* tetragonal SnNb (I4/mmm): DFT-r2SCAN volume per atom 22.6 Å³/atom